| compound | case | functional | remark | energy relative to AbbA BcB stacking [meV per unit cell] | interlayer separation measured between the facing planes of atoms [Å] | electrostatic potential of the top vacuum region relative to the bottom one [mV] |
|---|---|---|---|---|---|---|
| parallel bilayer of H-WTe2 on GaS in AbbA AbA stacking | atomic planes listed from the bottom, A/B/C for anions, layers strained to share one in-plane unit cell | DFT (LDA) | not checked against measurements | 52.72 | 3.941 | 10.6 |